| compound | case | method | remark | result |
|---|---|---|---|---|
| free-standing (110) film of 7 cation layers cut from zinc blende (F-43m) GaN | indexed on a 4.5 × 4.5 × 4.5 Å cell, bare | r²SCAN+rVV10 | not checked against measurements | average metal–nitrogen bond distance for surface N bonded to 3 cations 1.88 Å; average Bader charge of 3-fold coordinated surface N -1.52 e |
| (0001)-cut slab of B4 (wurtzite, P63mc) AlN with 2 cationic layers and vacuum on both sides | 2×2 cell, with 3 × (F⁻ added on the positive face and H⁺ added on the negative face) per 33 Å² cell | r²SCAN+rVV10 | not checked against measurements | ⟨M–N⟩ bond length of 3-coordinated N at the negative polar (P⁻) termination 1.81 Å; average Bader charge of 3-fold cation-coordinated nitrogen at the negatively polarized surface -2.36 e; mean distance from NH to its 3 neighboring cations at the surface with negative polarization charge 1.91 Å; mean atoms-in-molecules (AIM) charge of NH shared by 3 cations on the negatively poled face -1.63 e |